harmonic transition-state theory on r²SCAN+rVV10//rev-vdW-DF2 run on the reaction BH2OC(CF3)(CHC(CF3)(O))* → BHOC(CF3)(CHC(CF3)(O))* + H* on Ir(111) (remark: the same calculation in rev-vdW-DF2 missed its lab check on barriers; a bond is so stretched that an adsorbate may be little more than its pieces; a lower, chelated state may have been missed; the path may not begin at the reactant's pose; no saddle was found on the path) finished: log10 of the forward rate constant in s⁻¹ (200 °C) = 12.9, log10 of the forward rate constant in s⁻¹ (300 °C) = 13.0, log10 of the forward rate constant in s⁻¹ (400 °C) = 13.0
harmonic transition-state theory on r²SCAN+rVV10//rev-vdW-DF2 run on the reaction Co(iPr-amd)2* → Co(iPr-amd)* + iPr-amd* on Co/Si-terminated CoSi(100) precovered with 20.5 Co per nm², 1.56 nm² cell, iPr-amd: N,N'-diisopropylacetamidinate (remark: the same calculation in rev-vdW-DF2 missed its lab check on clean surfaces' barriers; the energy of spin polarization is rev-vdW-DF2's; only an estimate, as no saddle converged; the slab's lower magnetic state isn't used; may be too fast, as any rise to the separated fragments isn't counted; may be off by tenths of an eV, from the treatment of spin; may be bound too weakly, as this method favours another spin) finished: log10 of the forward rate constant in s⁻¹ (200 °C) = 4.0, log10 of the forward rate constant in s⁻¹ (300 °C) = 5.5, log10 of the forward rate constant in s⁻¹ (400 °C) = 6.5
harmonic transition-state theory on optB88-vdW//rev-vdW-DF2 run on Ni(tmeda)Cl2(ads) + Al(CH3)2Cl(ads) → Ni(tmeda)Cl(ads) + Al(CH3)2Cl2(ads) on Ni2Al3(10-11) with Al termination, tmeda: tetramethylethylenediamine (remark: the same calculation in rev-vdW-DF2 missed its lab check on barriers; only an estimate, as no saddle converged; further bonds break past the saddle) finished: log10 of the forward rate constant in s⁻¹ (200 °C, per site at unit coverages) = 8.6, log10 of the forward rate constant in s⁻¹ (300 °C, per site at unit coverages) = 9.3, log10 of the forward rate constant in s⁻¹ (400 °C, per site at unit coverages) = 9.8, log10 of the backward rate constant in s⁻¹ (300 °C, per site at unit coverages) = 5.6
harmonic transition-state theory on optB88-vdW//rev-vdW-DF2 run on HfNCl3* + H* → HfNCl2* + HCl* step on the (100) surface of HfN with mixed Hf/N termination (remark: the same calculation in rev-vdW-DF2 missed its lab check on barriers; freeing the products takes more than this barrier; a much lower path may exist; the path's real top is probably higher; only an estimate, as no saddle converged; a reactant or product has no intact minimum) finished: log10 of the forward rate constant in s⁻¹ (200 °C, per site at unit coverages) = -17.5, log10 of the forward rate constant in s⁻¹ (300 °C, per site at unit coverages) = -12.1, log10 of the forward rate constant in s⁻¹ (400 °C, per site at unit coverages) = -8.4
harmonic transition-state theory on optB88-vdW//rev-vdW-DF2 run on reaction SiH2Cl2* → SiHCl2* + H* on Si-terminated PtSi(011) (axes b < a < c) precovered with 17.7 Pt per nm², in-plane cell area 1.58 nm² (remark: the same calculation in rev-vdW-DF2 missed its lab check on clean surfaces' barriers; an adsorbed state may be short-lived; it may split as it lands) finished: log10 of the forward rate constant in s⁻¹ (200 °C) = 11.7, log10 of the forward rate constant in s⁻¹ (300 °C) = 11.8, log10 of the forward rate constant in s⁻¹ (400 °C) = 11.9
harmonic transition-state theory on r²SCAN+rVV10//rev-vdW-DF2 run on reaction Ni(dmap)2* → Ni(CH3N(CH3)CHCH(CH3)O)(dmap)* + H* on Ni/Si-terminated NiSi(111), dmap: 1-dimethylamino-2-propoxide (remark: the same calculation in rev-vdW-DF2 missed its lab check on barriers; the barrier may be far too high, as the path may not begin at the reactant's lowest pose) finished: log10 of the forward rate constant in s⁻¹ (200 °C) = -10.0, log10 of the forward rate constant in s⁻¹ (300 °C) = -6.1, log10 of the forward rate constant in s⁻¹ (400 °C) = -3.3, log10 of the backward rate constant in s⁻¹ (300 °C, per site at unit coverages) = -3.5
harmonic transition-state theory on optB88-vdW//rev-vdW-DF2 run on fragmentation of surface-bound AlH(CH3)2 into AlH(CH3) and CH3 adsorbates on Al-terminated Al3Ta(110) after preadsorption of 17.9 × 10¹⁴ Ta atoms/cm², in-plane cell area 1.4 nm² (remark: the same calculation in rev-vdW-DF2 missed its lab check on clean surfaces' barriers; it may split as it lands; the barrier may be too high, as the path starts above the reactants' lowest state; further bonds break past the saddle) finished: log10 of the forward rate constant in s⁻¹ (200 °C) = 10.0, log10 of the forward rate constant in s⁻¹ (300 °C) = 10.6, log10 of the forward rate constant in s⁻¹ (400 °C) = 11.0
harmonic transition-state theory on RPBE//rev-vdW-DF2 run on O-transfer step from adsorbed CF2O to the Pt(111) surface, CF2O* → CF2* + O* (remark: the reactant is unbound in this method, so this means little) finished: log10 of the forward rate constant in s⁻¹ (200 °C) = -9.6, log10 of the forward rate constant in s⁻¹ (300 °C) = -6.0, log10 of the forward rate constant in s⁻¹ (400 °C) = -3.5
harmonic transition-state theory on optB88-vdW//rev-vdW-DF2 run on reaction Mo(CH2CHCH2)Cp(CO)2* + O* → Mo(CH2CHCH2)Cp(CO)* + CO2* on Mo(321) (remark: the same calculation in rev-vdW-DF2 missed its lab check on barriers; an adsorbate's ring lies on the surface, and has nearly left its metal; the barrier may be too low, as DFT didn't follow the whole path) finished: log10 of the forward rate constant in s⁻¹ (200 °C, per site at unit coverages) = -11.6, log10 of the forward rate constant in s⁻¹ (300 °C, per site at unit coverages) = -7.3, log10 of the forward rate constant in s⁻¹ (400 °C, per site at unit coverages) = -4.2, log10 of the backward rate constant in s⁻¹ (300 °C, per site at unit coverages) = -4.0
harmonic transition-state theory on r²SCAN+rVV10//rev-vdW-DF2 run on reaction Al(Me-amd)(C2H5)2* → Al(C2H5)2* + Me-amd* on Al/Cu-terminated θ-CuAl2(101), Me-amd: N,N'-dimethylacetamidinate (remark: the same calculation in rev-vdW-DF2 missed its lab check on barriers) finished: log10 of the forward rate constant in s⁻¹ (200 °C) = 11.3, log10 of the forward rate constant in s⁻¹ (300 °C) = 11.8, log10 of the forward rate constant in s⁻¹ (400 °C) = 12.2, log10 of the backward rate constant in s⁻¹ (300 °C, per site at unit coverages) = 13.1, log10 of the reaction probability per collision from the gas (300 °C) = 0.0
harmonic transition-state theory on r²SCAN+rVV10//rev-vdW-DF2 run on the reaction AlBrI* → AlBr* + I* on Al-terminated D023-ZrAl3(110) (remark: the same calculation in rev-vdW-DF2 missed its lab check on barriers) finished: log10 of the forward rate constant in s⁻¹ (200 °C) = 10.8, log10 of the forward rate constant in s⁻¹ (300 °C) = 11.1, log10 of the forward rate constant in s⁻¹ (400 °C) = 11.3, log10 of the backward rate constant in s⁻¹ (300 °C, per site at unit coverages) = 10.9
harmonic transition-state theory on RPBE//rev-vdW-DF2 run on decomposition of adsorbed SiHCH3 to adsorbed CH3 and adsorbed SiH on Co/Si-terminated CoSi2(110) finished: log10 of the forward rate constant in s⁻¹ (200 °C) = 2.0, log10 of the forward rate constant in s⁻¹ (300 °C) = 3.9, log10 of the forward rate constant in s⁻¹ (400 °C) = 5.2, log10 of the backward rate constant in s⁻¹ (300 °C, per site at unit coverages) = 4.2
harmonic transition-state theory on optB88-vdW//rev-vdW-DF2 run on reaction Ni(CH2CHCH2)(Cp)* → Ni(Cp)* + CH2CHCH2* on Ni-terminated δ-Ni2Si(100) (axes b < a < c) precovered with 1.9 CH2CHCH2 per nm², in-plane cell area 1.05 nm² (remark: the same calculation in rev-vdW-DF2 missed its lab check on clean surfaces' barriers; the layer rearranges into a higher form than its reference, and a lower one may exist; an adsorbate's ring lies on the surface, and has nearly left its metal; no saddle was found on the path; may be too fast, as any rise to the separated fragments isn't counted) finished: log10 of the forward rate constant in s⁻¹ (200 °C) = 8.8, log10 of the forward rate constant in s⁻¹ (300 °C) = 9.9, log10 of the forward rate constant in s⁻¹ (400 °C) = 10.6
harmonic transition-state theory on r²SCAN+rVV10//rev-vdW-DF2 run on reaction Ta(NH3)Cp(CO)4* → Ta(NH3)Cp(CO)3* + CO* on N-terminated ε-TaN(10-11) (remark: the same calculation in rev-vdW-DF2 missed its lab check on barriers) finished: log10 of the forward rate constant in s⁻¹ (200 °C) = 10.9, log10 of the forward rate constant in s⁻¹ (300 °C) = 11.2, log10 of the forward rate constant in s⁻¹ (400 °C) = 11.4, log10 of the backward rate constant in s⁻¹ (300 °C, per site at unit coverages) = -4.4
harmonic transition-state theory on rev-vdW-DF2 run on the reaction Al(hfac)(CH3)2* → Al(hfac)(CH3)* + CH3* on Al/Cu-terminated η2-CuAl(001) (axes b < c < a), hfac: hexafluoroacetylacetonate (remark: this method missed its lab check on barriers) finished: log10 of the forward rate constant in s⁻¹ (200 °C) = 6.7, log10 of the forward rate constant in s⁻¹ (300 °C) = 7.8, log10 of the forward rate constant in s⁻¹ (400 °C) = 8.6, log10 of the backward rate constant in s⁻¹ (300 °C, per site at unit coverages) = 1.8, log10 of the reaction probability per collision from the gas (300 °C) = 0.0
harmonic transition-state theory on r²SCAN+rVV10//rev-vdW-DF2 run on H elimination from adsorbed Rh(CH2CHCH2)(CO)2 to adsorbed Rh(CH2CHCH)(CO)2 on Si-terminated RhSi(011) (MnP-type, lattice axes b < a < c) carrying 7.6 I/nm², in-plane cell area 1.58 nm² (remark: the same calculation in rev-vdW-DF2 missed its lab check on clean surfaces' barriers; an adsorbed state may be short-lived; the layer rearranges into a higher form than its reference, and a lower one may exist; only an estimate, as no saddle converged; may be too fast, as any rise to the separated fragments isn't counted) finished: log10 of the forward rate constant in s⁻¹ (200 °C) = -21.6, log10 of the forward rate constant in s⁻¹ (300 °C) = -16.2, log10 of the forward rate constant in s⁻¹ (400 °C) = -12.4